Simulation summary

| formula | symmetry | method | result |
|---|---|---|---|
| delafossite copper(I) ferrite | - | r2SCAN+U | ΘCW -43 K |
| TaFe4Rh | F-43m | r²SCAN | normalized volume derivative of the magnetic moment, (V/M)(dM/dV) 1.02; K 195 GPa |
| PmCeRb2Se4 | No. 10 | r2SCAN+rVV10 | mean Rb Bader volume 28.7 Å^3; mean Ce Bader volume 21.5 Å^3; mean Pm Bader volume 19.7 Å^3; mean Se Bader volume 40.0 Å^3 |
| Y3Cu2Ge4 | C2/m | r²SCAN | interband ε2 at 3 eV 12; interband ε2 at 5 eV 9.1 |
| Ir5La8Ba | No. 12 | r²SCAN | μ_0M_s 0.009 T; spin polarization at the Fermi level 0.0 % |
| BaAgRu2O8 | C2/m | r²SCAN | μ_0M_s 0.17 T; spin polarization at the Fermi level 100 % |
| Fe3Cr4Zr2C3 | No. 15 | r²SCAN | formation energy from the elements -0.19 eV atom⁻¹ |
| MoKCsF6 | No. 163 | r2SCAN+U | net spin moment 0.22 μ_B/atom |
| metaarsenious acid (HAsO2) | No. 33 | r2SCAN+rVV10 shifted to the HSE06 gap | photon energy at which the direct absorption coefficient reaches 1 μm⁻¹ 5.33 eV; calculated optical absorption onset relative to Eg 0.28 eV; photon energy at which the direct absorption coefficient reaches 10 μm⁻¹ 5.43 eV; 589 nm absorption coefficient due to k-conserving transitions 0.00 per μm; ideal solar cell efficiency for a 0.5 μm thick absorber with direct absorption only 0.0 % |
| CaFeTa2N4 | Cmcm | r²SCAN | mean atomic volume 11.2 Å³/atom |
| In2ZnTeS3 | No. 10 | r2SCAN+rVV10 | bulk modulus K 37 GPa |
| C10H10AgClN4O4S | No. 18 | r2SCAN+rVV10 | mean net atomic charge of Cl from Bader analysis 3.29 e |
| LaAsO3 | No. 166 | HSE06 | calculated energy gap 5.28 eV |
| Sn2Au8Ge | No. 12 | r²SCAN | principal EFG component Vzz at the Sn site -3.84 ×10²¹ V/m²; Sn quadrupolar asymmetry parameter ηQ 0.15; principal EFG component Vzz at the Ge site 11.2 ×10²¹ V/m²; Ge quadrupolar asymmetry parameter ηQ 0.74; Ge quadrupolar coupling magnitude 53.1 MHz; max. NQR freq. (Ge) 8.44 MHz |
| C12H12N4O4Zn | No. 2 | HSE06 | calculated minimum direct band gap 4.41 eV; calculated Eg^SOC 4.30 eV |
| Mn2LiCs3Br9 | No. 164 | HSE06 | calculated Eg (one spin channel) 4.41 eV |
| GaCrTiC | No. 164 | r²SCAN | mean atomic volume 12.9 Å³/atom |
| Fe2ZrSiP | No. 107 | r²SCAN | wavelength of the dip in reflectivity 490 nm; R_min at the reflectivity dip 38 % |
| La2Pd3AuSn2 | P3m1 | r²SCAN | bulk modulus K 84 GPa |
| Tl6TeO6 | R-3 | r²SCAN | in-plane (ab) electron effective mass 0.88 m_e; c-axis electron effective mass 0.69 m_e |
| Sr2YScS4 | P2/m | r²SCAN | interband ε2 at 0.5 eV 3.1; interband ε2 at 0.75 eV 2.4; interband ε2 at 1 eV 7.7; interband ε2 at 1.25 eV 4.3; interband ε2 at 1.5 eV 2.8; interband ε2 at 2 eV 1.6 |
| Co8MgSc3 | No. 160 | r²SCAN | mean atomic volume 13.6 Å³/atom |
| C12H8F2N2 | P21/c | r2SCAN+rVV10 | elastic constant C46 2.9 GPa |
| bismuth zinc titanate (Bi2ZnTiO6) | No. 99 | r2SCAN shifted to the HSE06 gap + SOC | zero-frequency electronic refractive index 2.42; ε∞ 5.84; n(589 nm) 2.56; birefringence in the long-wavelength limit 0.166; birefringence value (Δn) at λ = 589 nm 0.228; photon energy at which the direct absorption coefficient reaches 1 μm⁻¹ 3.00 eV |